Compound & Symmetry & System & Method & Energy relative to the unstrained cell [meV/atom] & Uniaxial stress, positive in tension [GPa] \\
\hline
Ta4N3 & I4/mmm & +2.4% uniaxial strain along [001], other dimensions held & PET-OMat-S (machine-learned potential) & 11.67 & 12.46 \\